free-standing ZrO₂ slab (parent phase: polar orthorhombic Pca21, orientation: (111), cation layers: 10), P along c, adsorption of 1 OH⁻ on the P+ surface and 1 H⁺ on the P− surface per 46 Å² / r2SCAN+rVV10 (remark: not checked against measurements) / surface stress along the cell's 7.17 Å edge (positive if tensile): 5.18 N/m / surface stress perpendicular to the cell's 7.17 Å edge (positive if tensile): 2.76 N/m / magnitude of the shear surface stress along the cell's 7.17 Å edge: 0.13 N/m